Computed values

crystal & symmetry & system & functional & remark & result \\
\hline
baddeleyite-type HfO$_2$ & - & Ni interstitial, total magnetic moment 1 μB for q = -1 and 0 μB for q = -2 & HISS + one-dimensional multiphonon theory with HSE06 coupling & one charge is never the lowest (negative U); a lower electronic state was found; one vibration describes it poorly; such values missed their lab check badly, and real capture can be far faster & direct multiphonon capture cross-section at 300 K (electron capture at charge -1) 7.5e-21 cm² \\
hydroxylated α-cristobalite SiO$_2$(101) (single silanols, 4.9 OH/nm²) & - & Si atom (in C3H9O2Si; bonded to 2 O and C, and to O of the surface) of the adsorbed product of the step O-H* + SiMe(OMe)3 → O-SiMe(OMe)2* + MeOH, θ = 0.61 nm⁻² & HSE06 ΔSCF on r2SCAN+rVV10 geometries & not checked against measurements; the product may have lower forms & core-level Si 2p3/2 binding-energy shift (relative to Si bonded to 3 O and C in gaseous SiMe(OMe)3) 0.85 eV \\
zinc-blende GaN doped with 18.8% Mg on the cation sublattice and compensated by 6.25% vacancies on the N sublattice & - & fully relaxed, single Ga$_{39}$Mg$_9$N$_{45}$ SQS & LDA & not checked against measurements & energy relative to the wurtzite phase 35.7 meV per formula unit \\
reaction Pt(CH3)3(Cp)* → Pt(CH3)2(Cp)* + CH3* on Si-terminated PtSi(011) (axes b < a < c) precovered with 5.7 I per nm² & - & 1.58 nm² surface supercell & rev-vdW-DF2 & this method missed its lab check on clean surfaces' barriers; the surface itself rearranges & activation barrier from the adsorbed reactant 1.11 eV; energy of the transition state relative to the gas-phase reactant 0.68 eV \\
(0001)-oriented beta-Si$_3$N$_4$ with surface concentrations of 6.0 NH$_2$/nm2 and 6.0 NH/nm2 & - & reaction N-Ta(NtBu)(NEt2)2* + N2H4 → N-Ta(NtBu)(NEt2)(NHNH2)* + HNEt2 (co-reactant's ligand exchange; following N-H* + Ta(NtBu)(NEt2)3 → N-Ta(NtBu)(NEt2)2* + HNEt2; the grafted Ta is bonded to one NH of the surface), 1.50 nm² surface cell & RPBE//r2SCAN+rVV10 & r2SCAN+rVV10 missed its lab check on barriers; a higher saddle may lie on the way; includes a rearrangement after desorption & overall barrier (largest rise from any state to a later one, desorption included) 1.50 eV \\
O vacancy near the interface of amorphous Al$_2$O$_3$ on single-layer MoS$_2$ & - & 2.1 Å into the amorphous Al2O3 from interface 1, total charge 0, reaction: the O vacancy + H2 → 2 H on its cations & HISS & one path at one site in one model; may include a change elsewhere in the stack; not checked against measurements & energy of the initial state relative to the neutral site alone and H2 in the gas 0.39 eV; energy of the transition state relative to the neutral site alone and H2 in the gas 1.03 eV; energy of the final state relative to the neutral site alone and H2 in the gas -0.73 eV \\
Al$_2$O$_3$ (amorphous, bare surface) & - & surface Al atom (bonded to 3 O, and to 2 O of the adsorbate; 0.5 Å below the adsorbate-free surface's top heavy atom) beside reacted acetylacetone (enol) (split into C5H7O2 (on Al) and H (on O)), θ = 0.90 nm⁻² & r2SCAN+rVV10 & one small patch, and a learned potential made the glass; other products may be lower & shortest bond length Al-O 1.74 Å; longest bond length Al-O 1.95 Å; shortest bond length Al-O (to the adsorbate) 1.81 Å; longest bond length Al-O (to the adsorbate) 1.87 Å \\
GaN & - & complex formed by Ca incorporated on the Ga sublattice and S incorporated on the N sublattice, charge +1, spin 1/2, about Cs symmetry, nucleus: Ca with 4 N at 2.18 to 2.53 Å and 1 S at 2.53 Å, part of the defect, 2.22 Å from the atom with the most spin & HSE06 & the isotropic part lacks core polarization & principal ⁴³Ca hyperfine value (smallest in size) -4.11 MHz; principal ⁴³Ca hyperfine value (middle in size) -4.38 MHz; principal ⁴³Ca hyperfine value (largest in size) -27.8 MHz \\
interstitial H in amorphous In-Ga-Zn oxide (In:Ga:Zn = 1:1:2) & - & 162-atom sample no. 4 & HSE06 + transition-state theory with r2SCAN prefactors & a learned potential made the glass; the activation energy is too high, to judge by measurements & log10 of the defect's diffusivity in cm²/s (at 400 °C, Fermi level at the conduction band minimum, with trapping at charge -1) -12.2 \\
ZrHfO$_4$ & Pc, monoclinic & complex formed by C incorporated on the O sublattice and Si incorporated on the Hf sublattice, polar orthorhombic phase, Hf and Zr in alternate (001) planes, charge -1, spin 1/2, on the O site with 2 Hf and 2 Zr at a mean 2.19 Å, about C1 symmetry, nucleus: C with 1 Si at 1.87 Å, 2 Zr at 2.33 to 2.44 Å and 1 Hf at 2.35 Å, part of the defect and with the most spin & DD-PBE0 on HSE06 geometries & this charge is never the stable one & isotropic ¹³C hyperfine coupling a 55.0 MHz; axial ¹³C hyperfine coupling b (A∥ = a + 2b) 59.8 MHz; net spin on the atom (in its Voronoi cell) 0.698 electrons \\
reaction [Ru(NO$_3$)$_2$(H$_2$O)$_4$]⁺(aq) ⇌ [Ru(NO$_3$)$_2$(OH)(H$_2$O)$_3$](aq) + H⁺(aq) & - & ligand, in any protonation state: nitrate & ωB97M-V/C-PCM//B3LYP-D4 with no outer waters and a literature proton hydration energy & the same calculation in ωB97M-V/SMD missed its lab check & pKa at 25 °C -6.8 \\
a-InGaZnO$_4$ with OH (reconstructed) + 3.4 HF nm⁻² & - & recoil ejection of Zn from the surface, outward kick perpendicular to the surface on the Zn atom (3 Zn-O plus 1 Zn-F surface bonds, 1.29 Å below the top atom), 1.16 nm² supercell at 0 K & r2SCAN molecular dynamics & not checked against measurements; may be off, as the trajectory didn't conserve energy well; a learned potential made the glass & outward kinetic energy left to the ZnF(OH) once it has escaped (estimated after a recoil of 10.38 eV) 0.35 eV \\
Ir(111)-(2×2) with 0.25 ML of O in fcc sites & - & C atom (bonded to H, 2 C and Ir; C-C 1.45 to 1.53 Å, C-Ir 2.17 Å) of intact adsorbed (1,3-cyclohexadiene)(methylcyclopentadienyl)iridium, θ = 0.98 nm⁻² & PBEsol ΔSCF on r2SCAN+rVV10 geometries & its lab check passed, but had no case like this; partly dissociated, with a bond stretched by over 18%; a bond of the surface opens & core-level C 1s binding energy (from the Fermi level, calibrated to one measured line) 283.63 eV \\
4H-SiC & - & complex formed by P incorporated on the C sublattice and the O interstitial, 4H polytype, charge 0, spin 1/2, on the quasi-cubic site of C, about C1 symmetry, nucleus: Si with 4 C at 1.88 to 1.90 Å, 2.69 Å from the atom with the most spin & PBEsol on HSE06 geometries & this charge is never the stable one; probably depends on the cell's size; sensitive to the k-mesh; rough, as it's sensitive to the k-mesh; the isotropic part lacks core polarization & isotropic ²⁹Si hyperfine coupling a -31.3 MHz; axial ²⁹Si hyperfine coupling b (A∥ = a + 2b) -1.22 MHz \\
Ru segregated at the Σ7 (321)[$\bar{1}$11] symmetric tilt grain boundary in fcc Rh & - & 1 solute atom per 0.81 nm² & r2SCAN & only its sign was checked against measurements; the host has moments that may be an artifact & Rice-Wang change in the work of separation per solute atom (negative if embrittling) (solute at its most stable site on either fracture surface) -0.01 eV; change in the work of separation per area (solute at its most stable site on either fracture surface) 0.00 J/m² \\
C & Fd-3m & Be on C's site next to Ge on C's site, charge -1, spin 1/2, about C3v symmetry, nucleus: C with 4 C at 1.53 to 1.55 Å, 4.95 Å from the atom with the most spin, mean of 3 alike & HSE06 & - & principal ¹³C hyperfine value (smallest in size) 15.9 MHz; principal ¹³C hyperfine value (middle in size) 16.1 MHz; principal ¹³C hyperfine value (largest in size) 21.8 MHz; core-polarization part of the isotropic ¹³C hyperfine coupling -1.53 MHz \\
a free-standing (-111) film of 6 cation layers cut from monoclinic (P21/c) ZrO2 & - & bare, doped with 1 Ba for Zr and 1 O vacancy per 44 Å² cell, dopants in the middle layers & PBEsol on r2SCAN+rVV10 geometries & not checked against measurements & solution energy (taking up rock-salt BaO and giving off monoclinic ZrO2) 1.607 eV per Ba; magnitude of the change on doping in the vacuum-level step 0.22 eV \\
gas-phase abstraction Cu(hfac)(vtms) + CH3 → Cu(Si(CH2)(CH3)2(CHCH2))(hfac) + CH4 & - & hfac: hexafluoroacetylacetonate, vtms: vinyltrimethylsilane, SiC5H12 & transition-state theory with Eckart tunneling on PW6B95-D3(BJ)//ωB97X-D3(BJ) & not checked against measurements & log10 of the rate constant in cm³ molecule⁻¹ s⁻¹ (100 °C, high-pressure limit) -17.8; log10 of the rate constant in cm³ molecule⁻¹ s⁻¹ (200 °C, high-pressure limit) -17.1; log10 of the rate constant in cm³ molecule⁻¹ s⁻¹ (300 °C, high-pressure limit) -16.6; log10 of the rate constant in cm³ molecule⁻¹ s⁻¹ (400 °C, high-pressure limit) -16.1 \\
ZrCl$_4$ on the bare Si(111) (2×2) adatom–rest-atom surface & - & coverage 0.65 per nm², reacted: split into ZrCl3 (on Si) and Cl (on Si), 1 Zr-Cl bond opened & ωB97M-V//r2SCAN+rVV10 & the same calculation in r2SCAN+rVV10 missed its lab check; other products may be lower & reactive adsorption energy from the gas (negative if exothermic) -1.95 eV \\
adsorbate-free Ru(0001) & - & C atom (bonded to O and S) of intact adsorbed COS, θ = 0.99 nm⁻² & PBEsol ΔSCF on r2SCAN+rVV10 geometries & its lab check passed, but had no case like this; at best metastable, as a reacted form is lower & core-level C 1s binding energy (from the Fermi level, calibrated to one measured line) 286.73 eV \\
wurtzite ZnO & P63mc & vacancy of O next to a vacancy of Zn, net spin 1 μB at charge +1 and 0 μB at charge 0 & HISS & such values missed their lab check & emission width at 0 K (electron capture at charge +1) 0.48 eV \\
O_i near the a-HfO$_2$/a-In$_2$O$_3$ interface & - & amorphous In$_2$O$_3$ side of interface 1, depth 1.0 Å, bound to 1 Hf and 2 In in the +2 charge state, 2 Hf and 2 In in the -2 state & TASK & one site in one model; the glass itself may hold the carrier; the defect moves or rebonds away from this site; not converged with the cell's size; its depth differs with its charge; the same calculation in HSE06 missed its lab check & transition level above valence band of amorphous In2O3 (0/-2) 0.79 eV \\
amorphous indium gallium oxide with an atomic In:Ga ratio of 1:2 & - & Ga atom (bonded to 5 O; to 6 O without the defect; 1.83 Å from the defect) at an O vacancy (charge +2; the missing O was bonded to 3 Ga; nearest metals Ga at 1.8 Å, Ga at 2.1 Å, Ga at 2.8 Å, In at 3.1 Å and Ga at 3.5 Å) & LAK on r2SCAN geometries & such values missed their lab check; a learned potential made the glass & quadrupole coupling C_Q of ⁷¹Ga -16.4 MHz \\
monoclinic (P21/c) HfO2 with Sc on 6.25% of the cation sites and compensating vacancies on 1.56% of the O sites & - & clamped to the polar phase's (111) plane at +1% biaxial strain, in its own lowest orientation, one quasi-random Hf30Sc2O63 cell & LDA & not checked against measurements & energy relative to the polar Pca21 film 24.9 meV per formula unit \\
amorphous indium zinc oxide with an atomic In:Zn ratio of 5:1 & - & In atom (with a share of the trapped electrons; neighbours O at 2.10, 2.19 and 2.26 Å; nearest metal In at 3.26 Å; 1.86 Å from the defect) at an O vacancy (charge 0; the missing O was bonded to 4 In; nearest metals In at 1.9 Å, In at 2.3 Å, In at 2.5 Å, In at 2.7 Å and Zn at 3.1 Å) & r2SCAN ΔSCF & not checked against measurements; a learned potential made the glass; it may ionize in a larger cell & core-level In 3d binding-energy shift (relative to its element's mean in the defect-free film) -0.59 eV \\
the aqueous conversion of [Zr(HPO4)(OH)(H2O)4]⁺ (pentagonal bipyramidal, singlet, ligand bound by 2 phosphoryl O, protonated at phosphoryl O) to [Zr(H2PO4)(OH)2(H2O)4]⁺ (pentagonal bipyramidal, singlet, ligand bound by 1 phosphoryl O, protonated at phosphoryl O ×2) & - & balanced by liquid water; ligand, in any protonation state: phosphate & r2SCAN-D4/SMD//B3LYP-D4 with no outer waters & not checked against measurements & standard Gibbs energy change at 25 °C 8.3 kJ/mol \\
InP & - & Mn incorporated on the In sublattice, lowest formation energy configuration for each q & HSE06 & - & relaxation volume (charge -1, Fermi level at the valence band top) -5.9 Å³; relaxation volume (charge -1, Fermi level at the conduction band bottom) -20.1 Å³; slope of the formation energy with tensile biaxial strain in the (001) plane (charge -1, Fermi level at the valence band top) 24 meV/%; slope of the formation energy with tensile strain under uniaxial stress along [110] (charge -1, Fermi level at the valence band top) 12 meV/% \\
Mg-Si co-doped wurtzite GaN with 8.33% Mg and 8.33% Si on the cation sites & - & (0001) thin film under +2% biaxial strain, one quasirandom Ga$_{40}$Mg$_4$Si$_4$N$_{48}$ supercell & PBEsol & the same calculation in r2SCAN+rVV10 missed its lab check & optical permittivity perpendicular to c 5.85; optical permittivity along c 5.92 \\
interstitial H near the SiO$_2$/GaN(1$\bar{1}$00) interface & - & site in a-SiO$_2$ at 3.3 Å from interface no. 1, bound to 1 O in the +1 state and to 1 Si in the -1 state & HSE06 & one site in one model; a metastable level; this method missed its lab check & transition level above valence band of GaN (0/-1) 1.61 eV; transition level below conduction band of GaN (0/-1) 1.60 eV; transition level above valence band of amorphous SiO2 (0/-1) 2.60 eV; transition level below conduction band of amorphous SiO2 (0/-1) 4.87 eV \\
monoclinic ZrO2 & P21/c & Ge on Zr's site, neutral, 1e20 defects/cm³ & HSE06 (partly with r2SCAN force constants) + T-matrix and Boltzmann transport & the same calculation in r2SCAN missed its lab check; the host's anharmonic force constants fit less well than usual & mean phonon-defect scattering rate from the force-constant change alone (1.5 THz) 1.6 ns⁻¹; mean phonon-defect scattering rate from the force-constant change alone (2 THz) 7.5 ns⁻¹; mean phonon-defect scattering rate from the force-constant change alone (3 THz) 90 ns⁻¹; mean phonon-defect scattering rate from the force-constant change alone (4 THz) 87 ns⁻¹; mean phonon-defect scattering rate from the force-constant change alone (6 THz) 79 ns⁻¹; mean phonon-defect scattering rate from the force-constant change alone (8 THz) 120 ns⁻¹ \\
β-Ga2O3 & C2/m & Li on Ga's site next to Li on Ga's site, charge -1, spin 1/2, on the Ga site with 4 O at a mean 1.84 Å and the Ga site with 4 O at a mean 1.84 Å, about C2 symmetry, nucleus: Ga with 4 O at 1.83 to 1.86 Å, 1.84 Å from the atom with the most spin, mean of 2 alike & PBEsol on HSE06 geometries & - & quadrupole coupling eQVzz/h of ⁶⁹Ga -14.0 MHz; net spin on the atom (in its Voronoi cell) -0.001 electrons \\
AlN & - & complex formed by Zn incorporated on the Al sublattice and the H interstitial, charge +1, spin 1/2, about Cs symmetry, nucleus: H with 1 N at 1.01 Å and 1 Zn at 1.85 Å, part of the defect, 2.64 Å from the atom with the most spin & HSE06 & - & principal ¹H hyperfine value (smallest in size) 0.18 MHz; principal ¹H hyperfine value (middle in size) 1.26 MHz; principal ¹H hyperfine value (largest in size) 6.04 MHz \\